Calculated properties

Formula	Symmetry	System	Method	Remark	Lowest ω<sub>opt</sub>(Γ) (< 0 if imaginary) [cm^-1]
AlSBr	Pmn2<sub>1</sub>	at the lattice parameters of GaSBr	rVV10	-	47.09
YbMn2Sb2	P-3m1	-	DFT-r2SCAN	not the ground state	71.08
LaIrGe<sub>2</sub>Sn	I4mm	-	PET-OMat-S (machine-learned potential)	-	63.62
Ga<sub>2</sub>Al<sub>2</sub>P<sub>3</sub>Bi	P3m1	-	GFN1-xTB (tight binding)	-	25.12
Rh<sub>2</sub>AgIn	P4/mmm	-	PET-OMat-S (machine-learned potential)	-	128.5
Ti<sub>2</sub>WNi	Fm-3m	-	DFT (LDA)	-	193.3
CaNi<sub>3</sub>In<sub>2</sub>	P6/mmm	-	PET-OMat-S (machine-learned potential)	-	-76.35
RbKPdBr<sub>4</sub>	Pmmm	[001]–[100] shear strain: +1.12%	DFT-PBEsol	-	49.44